Crystal & Space group & Method & Result \\
\hline
tetragonal BaIrSn₅ & P4/mmm, tetragonal & r2SCAN & atomic volume 26.2 Å^3/atom \\
trigonal RbBiZnF₆ & P-31c, trigonal & HSE06 & calculated Eg (direct) 6.20 eV; calculated electronic band gap Eg with SOC included 5.32 eV; calculated min. direct gap (incl. SOC) 5.49 eV \\
rhombohedral Mo₆Fe₇ & R-3m, rhombohedral & r2SCAN & largest sphere-integrated spin magnetic moment 2.71 Bohr magnetons \\
tetragonal Au₄In₃Sn & I4/mmm, tetragonal & r2SCAN & second-order elastic constant C11 129 GPa; second-order elastic constant C12 46.9 GPa; second-order elastic constant C13 48.0 GPa; second-order elastic constant C33 140 GPa; second-order elastic constant C44 0.5 GPa; second-order elastic constant C66 1.7 GPa \\